DFT results

L10 FeNi was studied in PET-OMat-S (machine-learned potential), where its formation energy equals -0.06 eV per atom.
Within DFT (LDA), Pb2HfTiO6 [P4/mmm] is found to have a density of 9.618 g/cm³, a mean distance to the nearest neighbour of 2.120 Å, a lattice constant a of 4.007 Å, a lattice constant c of 7.924 Å and a mean distance from the Ti site to its 6 nearest neighbours of 1.967 Å.
Ga$_3$AlN$_2$As$_2$ [Cmm2, No. 35] was studied in DFT (LDA), where its density of states within about 0.2 eV of the Fermi level equals 0.143 states/eV per atom.
BeZnS$_2$ [P3m1, No. 156] was studied in r2SCAN+D3(BJ), where its hole mass (harmonic mean over directions) equals 0.574 m_e.
4H-silicon carbide [P6$_3$mc, No. 186] (+3% axial strain along [0001] at fixed cross-section) was studied in DFT-HSE06, where its calculated band gap equals 3.00 eV. Experiment gives unstrained SiC (4H, P63mc) a band gap of 3.23 eV (300 K).
Within vdW-DF-cx, TiSnS4 [C2/m] is found to have a density of states within about 0.4 eV of the Fermi level of 0.217 states/eV per atom.
LaYAl$_2$O$_6$ [R32, No. 155] was studied in DFT-PBEsol, where its mean electron effective mass equals 1.25 electron masses.
In3GaP4 [I-43m] was studied in DFT (LDA), where its lowest optical phonon at the zone centre (negative if imaginary) equals 31.30 cm⁻¹.